First-principles data

According to r²SCAN, Al$_{6}$GaN$_{7}$ (space group R3m, No. 160) (20 GPa) has a mean electron effective mass of 0.38 m_e.
According to MACE-MPA-0+D3(BJ) (machine-learned potential), O$_{3}$PbZn (space group C2/m, No. 12) has a volume of 13.9 Å³/atom.
According to SevenNet-0 (machine-learned potential), Mg$_{2}$Se$_{3}$TeZn$_{2}$ (space group Fmm2, No. 42) ((001) plane strained biaxially by +0.75%) has a volume of 26.9 Å³/atom.
According to PBEsol, Pb$_{2}$Se$_{3}$Sn (space group Cmmm, No. 65) has a formation energy of -0.50 eV/atom.